DFT results

hybrid DFT (HSE06) predicts that N on O's site in amorphous In-Ga-Zn oxide (In:Ga:Zn = 1:4:1) (at an O site originally bonded to Ga at 1.85 Å, Ga at 1.91 Å, Ga at 2.01 Å) (remark: a learned potential made the glass; not checked against measurements, and a related check on crystals missed; one site in one model; includes a lasting rearrangement of the glass) has an energy of reaction of ½N₂ with the oxygen vacancy of charge 0 to give a filled site of charge -1 (Fermi level at the bottom of the conduction band, negative if energetically favourable) of -0.56 eV and an energy of reaction of ½N₂ with the oxygen vacancy of charge +2 to give a filled site of charge -1 (Fermi level at the bottom of the conduction band, negative if energetically favourable) of -0.59 eV.